DFT results

With PBEsol, we obtain for tetragonal CaNiO (calcium nickel oxide) (space group P42/mmc) (on the lattice of CaNiN) (remark: doubtful: a control may not isolate what it is meant to, or may not be quite as described) a stiffness matrix element C13 of 42.66 GPa. Calculations on monoclinic Ge3 O12 Si1 Zn4 (space group Cm) with evGW0@r2SCAN yield a calculated energy gap of 5.9 eV. Calculations on orthorhombic TiV2CrN4 (titanium vanadium chromium nitride) (space group Imma) (Imma order with 62% unlike pairs) with HSE06 (remark: doubtful) yield a maximum local spin moment of 2.561 Bohr magnetons. With r2SCAN+rVV10, we obtain for Ti5Mo4Ru (space group P4/mmm) a volume of 15 Å³ per atom.